According to DFT (r2SCAN), Sm₂(CN₂)₃ (C2/m) (T/K = 600) has a median speed of heat-carrying phonons along the highest-κ direction of 2.8 km s⁻¹ and a median τ_ph (heat carriers, highest-κ direction) of 4.3 ps.

At the DFT (r2SCAN) level, PbSb2O6-type CaSb2O6 (P-31m) (at 600 K) shows a median speed of heat-carrying phonons along the highest-κ direction of 2.5 km s⁻¹ and a median τ_ph (heat carriers, highest-κ direction) of 5.9 ps.